Simulation summary

HISS gives Al₄Ni₃Ru (P4/mmm, No. 123) a lowest Γ-point phonon frequency excluding acoustic modes (imaginary reported as negative) of 110.3 cm⁻¹.

PET-OMAD-S+D3(BJ) (machine-learned potential) predicts that GaAl4N5 (R3m) has a lowest Γ-point phonon frequency excluding acoustic modes (imaginary reported as negative) of 107.2 cm⁻¹, a mean phonon thermal conductivity κ_ph at a temperature of 300 K of 138.2 W/m-K, a phonon thermal conductivity κ_ph in the plane normal to c at 300 K of 173.9 W/m-K, a κ_ph ∥ c at 300 K of 66.87 W/m-K and a directionally averaged lattice thermal conductivity at 300 K without isotope scattering of 143.1 W/m-K.

PBEsol gives Mn₂La₂O₃Te₂ (I4/mmm, No. 139) (with the lattice vectors of La₂Mn₂O₃Se₂) a lowest Γ-point phonon frequency excluding acoustic modes (imaginary reported as negative) of 80.66 cm⁻¹.

r2SCAN predicts that Pb₃GeO₆ (R-3, No. 148) (with the lattice vectors of Pb₃SnO₆) has a lowest Γ-point phonon frequency excluding acoustic modes (imaginary reported as negative) of 64.76 cm⁻¹.